Calculated properties

Task: estimate the HSE03 result for intermetallic ZrPd2Ag(110) (space group P4/mmm) (9.7 Å thick layer) (remark: doubtful).
Answer: WF 4.21 eV

Task: estimate the r2SCAN+D3(BJ) result for the Sb_Te^× defect (site 1 of 5) in a sheet of Bi2Sb2STe5 (20 atoms per supercell) (remark: doubtful).
Answer: WF 5.25 eV

Task: estimate the GGA-PBEsol result for a (100)-oriented slab of intermetallic Sc2Pt2Ga (slab thickness of about 8 Å, indexed in the ordered cell, Ga atoms nearest the surface replaced with Al).
Answer: WF 4.27 eV

Task: estimate the GGA-PBEsol result for intermetallic CuPd6AuSn4(10-10) (space group P-3m1) (3.9 Å thick layer).
Answer: WF 4.51 eV

Q: What does SCAN+rVV10 give for a (100)-oriented surface of Y2GaSi2 (yttrium gallium silicide) (space group Immm) (6.0 Å thick layer)?
A: The WF is 3.58 eV.

Task: estimate the GGA-PBEsol result for a (0001)-oriented slab of calcium metal (thickness ~13 Å, Cd replacing the outermost Ca atoms).
Answer: WF 3.55 eV

Q: What does HSE03 give for intermetallic Ti2PtAgAl2(11-20) (space group P-6m2) (4.4 Å thick layer)?
A: The WF is 4.52 eV.

Task: estimate the GGA-PBEsol result for the (100) surface of Pt2PdB (space group Cmcm) (8.4 Å film).
Answer: WF 5.32 eV

Q: What does HSE give for a (100)-oriented surface of BaCu2Sb2 (barium copper antimonide) (space group P4/nmm) (4.6 Å thick layer)?
A: The WF is 3.72 eV.

Q: What does HSE03 give for intermetallic LaScNi2Sn2(10-10) (space group P-3m1) (11.5 Å thick layer)?
A: The WF is 4.62 eV.

Task: estimate the r²SCAN result for a (101)-oriented surface of Hf4MoGe3 (hafnium molybdenum germanide) (space group I4/mcm) (7.0 Å thick layer).
Answer: WF 3.70 eV

Task: estimate the HSE03 result for intermetallic La4PdNi(101) (space group P4/mcc) (7.1 Å thick layer).
Answer: WF 2.86 eV